HISS predicts that N on Si's site near the interface of nitrided SiO2 on 4H-SiC(11-20) (2.3 Å into the 4H-SiC from interface 1) (remark: one site in one model; includes a wider rearrangement of the stack; the same calculation in HSE06 missed its lab check) has an ε(+1/0) − E_VBM, 4H-SiC of 1.99 eV.